Computed values

SiH3SiHSiH3 on the Si-terminated CoSi2(111) surface with a precoverage of 4.0 Cp per nm², 1.49 nm² of surface per periodic cell; r2SCAN+rVV10//rev-vdW-DF2 (remark: the same calculation in rev-vdW-DF2 missed its lab check on clean surfaces; a bond is so stretched that an adsorbate may be little more than its pieces; the layer rearranges into a higher form than its reference, and a lower one may exist; an adsorbed state may be short-lived; the layer has a lower arrangement that the search missed; the clean surface was searched harder than the layer; the clean surface's cell may differ in width); change in E_ads with respect to the pristine surface (positive = less strongly bound) 2.01 eV
RuSi (space group Pm-3m), Cu migration by the vacancy mechanism, on Si's site, paired with a vacancy of Si; DFT-r2SCAN; QB(Cu, TS) from Bader charge analysis 0.10 e; m_Cu at the TS 0 Bohr magnetons; defect relaxation volume in the saddle-point configuration 0.3 Å3; shortest Cu–Ru separation in the transition-state geometry 2.31 angstrom
tungsten carbide WC (space group #187), WC structure, under uniaxial tensile stress along [2-1-13]; DFT-r2SCAN (remark: past the first instability in r2SCAN); energy relative to the unstrained structure at 15% tensile strain 359.1 meV atom⁻¹; energy relative to the unstrained structure at 17.5% tensile strain 451.2 meV atom⁻¹; energy relative to the unstrained structure at 20% tensile strain 541.7 meV atom⁻¹
wurtzite ZnO (space group P63mc), Sn on Zn's site next to interstitial H, net spin 0 μB at charge +3 and 1 μB at charge +2, in a metastable form at charge +3; DFT-r2SCAN (remark: one charge is never the lowest (negative U); the pair isn't bound at some charges; this method missed its lab check); (+3/+2) CTL above the VBM 0.70 eV; (+3/+2) CTL below the CBM 0.56 eV